Task: estimate the DFT (PBEsol) result for a (11-20)-oriented surface of rhombohedral ordered Mg0.5Cd0.5Se0.5Te0.5 (R3m, rhombohedral) (film thickness 11.0 Å).
Answer: surface energy γ 0.33 J/m²